DFT results

Formula, Case, Functional, Remark, Result
hydroxylated h-La2O3(0001) with 10.0 OH nm⁻², "N atom (in C6H16N2Zr; bonded to 2 C and Zr; accepting an H bond from O; one of 2 alike) of the adsorbed product of the step O-H* + O-Zr(NEtMe)3* → (O)2Zr(NEtMe)2* + HNEtMe (earlier: Zr(NEtMe)4 binds at O-H and loses NEtMe as HNEtMe), at a coverage of 0.83/nm²", PBEsol ΔSCF on r²SCAN+rVV10 geometries, "its lab check passed, but had no case like this; one of several forms of this termination; the surface is metastable, as it has a lower form; the product may have lower forms; a little less sure, as it converged slowly", "N 1s core-level binding energy (CLBE, from the surface's pre-adsorption vacuum level, aligned to one measured peak) 400.93 eV"
amorphous SiO2 with 4.1 × 10¹⁴ OH groups/cm², "reaction (O)2Zr(NMe2)2* + H2O → (O)2Zr(NMe2)(OH)* + HNMe2 (co-reactant's ligand exchange; following O-H* + Zr(NMe2)4 → O-Zr(NMe2)3* + HNMe2 and then O-H* + O-Zr(NMe2)3* → (O)2Zr(NMe2)2* + HNMe2; the grafted Zr is bonded to two O and one OH of the surface), cell area 1.45 nm²", HSE06-D3(BJ)//r²SCAN+rVV10 with a ωB97M-V cluster correction, not checked against measurements; includes a rearrangement of the surface; one patch of a glass that a learned potential made, adsorption energy prior to reaction (negative values indicate binding) -0.77 eV